Calculated properties

- InCl$_3$ adsorbate on a bare silicon (100) substrate, p(2×2) buckled-dimer surface, molecular adsorption, coverage 0.85 nm⁻²: RPBE-D3//r²SCAN+rVV10 (remark: the same calculation in r2SCAN+rVV10 missed its lab check; partly dissociated, with a bond stretched by over 18%; counts from the monomer, though the vapour can be largely dimers; at best metastable, as a reacted form is lower in r2SCAN+rVV10) binding energy to the surface (negative if bound) -2.95 eV
- amorphous oxide of Ga and Zn in the atomic ratio 1:2, Zn atom (bonded to 4 O; 3.74 Å from the defect) at interstitial H (charge +1; as a hydroxyl; nearest metals Zn at 2.5 Å, Zn at 2.7 Å, Zn at 2.8 Å, Ga at 2.8 Å and Ga at 3.1 Å): LAK on r²SCAN geometries (remark: such values missed their lab check; a learned potential made the glass; includes a lasting rearrangement of the glass) nuclear quadrupole coupling constant C_Q of ⁶⁷Zn 22.8 MHz
- monoclinic P21/c ZrO$_2$ with 6.25% Sn substitution on the cation sublattice and 3.12% uncompensated vacancies on the O sublattice, relaxed lattice parameters and positions (zero stress), one Zr$_{30}$Sn$_2$O$_{62}$ SQS, no configurational averaging: HSE06 on r²SCAN+rVV10 geometries (remark: not checked against measurements) HOMO energy relative to the polar Pca2_1 phase, anion-aligned 0.11 eV, conduction band edge relative to that of the polar Pca21 phase, with levels aligned at the anions 0.16 eV
- wurtzite GaN with 8.33% Y on the cation sublattice, film orientation (0001), +1% biaxial strain, single quasi-random Ga$_{44}$Y$_4$N$_{48}$ supercell, lowest unconstrained path located for switching 48 formula units: r²SCAN+rVV10 saddle-point volume per cation site 24.23 Å^3, c/a ratio at the transition state 1.609, theoretical VBM–CBM gap (at the transition state) 2.01 eV